{"formula": "NaNbO3", "sg": "R3c", "xc": "r²SCAN", "hydrostatic piezoelectric coefficient [pC/N]": 13.9, "least principal strain coefficient in a field along the polar axis [pC/N]": -0.9, "largest piezoelectric shear coefficient [pC/N]": 174.0, "largest coupling of a shear thickness vibration [%]": 65.3}
{"formula": "Bi1 Cd1 Li1", "sg": "F-43m, No. 216", "xc": "PET-OMAD", "rise of pressure for each kelvin at fixed volume and 300 K by a learned potential [MPa/K]": 1.96}
{"formula": "C2 Cs2 N7 Na3", "sg": "Fmmm, No. 69", "xc": "r²SCAN", "density [g/cm³]": 2.92, "energy above competing phases [meV/atom]": 70, "cohesive energy [eV/atom]": 4.21}
{"formula": "Ga1 Hg1 Mg2", "sg": "Fm-3m, No. 225", "case": "wavelength: 800, thickness: 10", "xc": "PBEsol, from the optical spectrum", "plasma energy of the free electrons [eV]": 9.92}
{"formula": "Th3HgC", "sg": "Pm-3m", "xc": "PBEsol", "formation energy [eV/atom]": -0.25}
{"formula": "L12 TiPt3", "sg": "Pm-3m, No. 221", "xc": "r²SCAN", "density [g/cm³]": 17.44, "energy above competing phases [meV/atom]": -63, "cohesive energy [eV/atom]": 6.35, "states at Fermi level [per eV per atom]": 0.25}
{"formula": "Li1 Nb3 O8", "sg": "P2_1/c, No. 14", "xc": "HSE06", "electronic permittivity": 4.73, "lowest optical vibration at Γ [cm⁻¹]": 62, "highest vibration at Γ, with the longitudinal shift [cm⁻¹]": 936}
{"formula": "Ca2 In1 N1", "sg": "Cmcm, No. 63", "xc": "r2SCAN, from the optical spectrum", "plasma energy of the free electrons [eV]": 2.81}
{"formula": "Cs2 F1 H4 Hg1 K1", "sg": "I4/mcm, No. 140", "xc": "r²SCAN", "net magnetic moment [μB/atom]": 0.00}
{"formula": "Cs1 O12 S3 Sb1 Zn1", "sg": "P6_3, No. 173", "xc": "r²SCAN", "density [g/cm³]": 3.72, "cohesive energy [eV/atom]": 4.20}
{"formula": "Cu1 F1 Ho1 P1", "sg": "P4/nmm, No. 129", "xc": "HSE06", "remark": "4f levels left out", "calculated band gap [eV]": 0.00}
{"formula": "Ge1 Si1", "sg": "P6_3mc, No. 186", "xc": "r²SCAN", "electron mass in the lightest direction [mₑ]": 0.23, "electron mass in the heaviest direction [mₑ]": 0.63, "density-of-states mass of the electrons [mₑ]": 1.96, "electrons' distance to the next band at their edge [eV]": 0.32, "electrons' least distance to the next band, among the states near their edge [eV]": 0.04, "hole mass in the lightest direction [mₑ]": 0.36}
{"formula": "Al2 Nb1 Zn1", "sg": "I4/mmm, No. 139", "xc": "anisotropic Eliashberg theory in r2SCAN", "superconducting temperature by anisotropic Eliashberg theory in r2SCAN [K]": 0.0}
{"formula": "LaNi2Al5", "sg": "Immm", "xc": "phonons alone in r2SCAN, at 300 K", "mean free path of electrons at 300 K in r2SCAN [nm]": 15.0}
{"formula": "Ba1 La1 Ni2 P2", "sg": "P6_3/mmc, No. 194", "xc": "r²SCAN", "formation energy [eV/atom]": -1.08}
{"formula": "Nb2 Re1 Ru1", "sg": "Fm-3m, No. 225", "xc": "r²SCAN", "formation energy [eV/atom]": -0.29}
{"formula": "As2 O1 Sr4", "sg": "I4/mmm, No. 139", "xc": "PBEsol", "electronic permittivity": 8.07, "lowest optical vibration at Γ [cm⁻¹]": 23, "highest vibration at Γ, with the longitudinal shift [cm⁻¹]": 387, "mean frequency of the polar vibrations [cm⁻¹]": 26}
{"formula": "Ga1 In1 La6", "sg": "P4/mmm, No. 123", "xc": "PBEsol", "volume [Å³/atom]": 29.5}
{"formula": "CdNiBr4", "sg": "R-3m", "xc": "HSE06", "calculated band gap [eV]": 3.50}
{"formula": "LiPbSb", "sg": "P42/mmc", "xc": "r²SCAN", "plasmonic quality −ε1/ε2 at 300 nm": 2.40, "reflectance at 300 nm [%]": 72, "transmittance of daylight through a film 10 nm thick [%]": 21}
{"formula": "Cd1 Ge1 N2", "sg": "P4_12_12, No. 92", "xc": "r²SCAN", "formation energy [eV/atom]": -0.06}
{"formula": "CsGaSe2", "sg": "C2/c", "xc": "r²SCAN", "ratio of the heavier carrier's mean mass to the lighter one's": 2.59, "mean mass of the heavier carrier [mₑ]": 2.13}
{"formula": "ThAgAsO", "sg": "P4/nmm", "case": "temperature: 300", "xc": "Boltzmann equation in PET-MAD, on a structure that the potential relaxed and DFT didn't", "mean lattice thermal conductivity at 300 K by the Boltzmann equation in a learned potential [W/(m K)]": 3.08, "lattice thermal conductivity in its best direction at 300 K by the Boltzmann equation in a learned potential [W/(m K)]": 3.94, "lattice thermal conductivity in its worst direction at 300 K by the Boltzmann equation in a learned potential [W/(m K)]": 1.34, "ratio of the best direction's lattice thermal conductivity to the worst's at 300 K by the Boltzmann equation in a learned potential": 2.93, "mean lattice thermal conductivity with one isotope of each element at 300 K by the Boltzmann equation in a learned potential [W/(m K)]": 3.08, "mean width of the phonons, as a share of their frequency, at 300 K by the Boltzmann equation in a learned potential [%]": 2.8}
{"formula": "Bi1 Cu1 Sr1", "sg": "P6_3/mmc, No. 194", "xc": "r²SCAN", "volume [Å³/atom]": 27.7}